Computed values

- InGaN2 (space group Pmc21), (010) surface, 11.8 Å film: HSE06@PBE VBM depth below vacuum 5.86 eV
- KMgBi(100) (space group P4/nmm), t_film = 12.2 Å: HSE06@PBE VBM depth below vacuum 3.83 eV
- SnGe (space group R-3m), (0001) surface, 21.5 Å film, hydrogen-capped: PBE (remark: doubtful: the k-points may have missed a band edge, or a crossing of bands) VBM depth below vacuum 4.65 eV
- ScBiSSeTe, V_Se[0] defect (next to 2 Bi and 1 Sc) in a sheet, periodic cell with 20 atoms: PBEsol (remark: doubtful) VBM depth below vacuum 5.04 eV